DFT results

[PBE+D3(BJ)] monoclinic ordered BiSbSe1.5S0.5Te in #6: unit-cell edge length a = 7.180 angstrom, b = 4.144 angstrom, unit-cell parameter c = 9.869 angstrom, calculated density = 6.907 g/cm^3, average nearest-neighbor distance ⟨dNN⟩ = 2.849 angstrom, lattice angle β of the conventional cell = 103.9 °
[PBEsol] cubic AlFeLa2O6 in #225 (remark: doubtful): unit-cell edge length a = 7.539 angstrom, average nearest-neighbor distance ⟨dNN⟩ = 2.034 angstrom
[PBE] In in Fm-3m: unit-cell edge length a = 4.764 angstrom, calculated density = 7.052 g/cm^3, average nearest-neighbor distance ⟨dNN⟩ = 3.369 angstrom; vs experiment: In (distorted ccp, I4/mmm): density 7.31 g/cm³
[PBE] orthorhombic ordered Ba0.5Sr0.5HfO3 in #25, under biaxial strain of +2% in the (100) plane: unit-cell edge length a = 4.141 angstrom, b = 8.526 angstrom, unit-cell parameter c = 4.263 angstrom, calculated density = 7.479 g/cm^3, average nearest-neighbor distance ⟨dNN⟩ = 2.244 angstrom, relative change in the (100) interplanar spacing = -0.917 %